Calculated properties

Calculations on IrGeP (Pmn21) with r²SCAN+rVV10 yield a static permittivity of 28.7. Calculations on KF2 (C2/m) with r²SCAN+rVV10 yield a static permittivity of 7.4. With r²SCAN+rVV10, we obtain for antimony selenoiodide (SbSeI) (Pnma) a static permittivity of 62.5. With r²SCAN+rVV10, we obtain for sodium sulfide (Na2S) (R3m) a static permittivity of 7.6. As measured, Na2S (Fm-3m) has a static permittivity of 5. Calculations on KNa2CuO2 (I4mm) with r²SCAN yield a static permittivity of 8.2. Calculations on RbCl (Pm-3m) with r²SCAN+rVV10 yield a static permittivity of 6.2. In the lab, RbCl (B1, Fm-3m) shows a static permittivity of 4.95 (at 0.86 MHz, relative to benzene at 20 C). With r²SCAN+rVV10, we obtain for Li2Pb2Te3 (R-3m) a static permittivity of 51.4. Calculations on pyrite-type RuS2 (Pa-3) with r²SCAN yield a static permittivity of 17.6.